We ran DFT (r2SCAN) on a (121)-oriented surface of Mn4YC4 [I4/m, No. 87] and found that its E_surf is 1.72 J/m².